Simulation summary

At the DFT-r2SCAN level, tungsten on the gallium site with added hydrogen near the interface of a-Al2O3 on a-InGa3Zn2O8 (at a depth of 0.6 Å in amorphous InGa3Zn2O8 from interface 1) (remark: one site in one model; one charge is only metastable; the passivant doesn't stay bonded at the defect; includes a wider rearrangement of the stack; an unsure charge correction; the same calculation in HSE06 missed its lab check) shows a transition level above valence band of amorphous InGa3Zn2O8 (+4/+3) of 4.47 eV. At the DFT-HSE06 level, O-vacancy defect near the interface of an amorphous HfO2 film on amorphous InGa3Zn2O8 (at a depth of 2.0 Å in amorphous HfO2 from interface 1) (remark: one site in one model; one charge is only metastable; includes a wider rearrangement of the stack; a lower structure may be missing; this method missed its lab check) shows a transition level above valence band of amorphous InGa3Zn2O8 (+2/+1) of 5.24 eV and a transition level above valence band of amorphous InGa3Zn2O8 (+2/0) of 4.65 eV.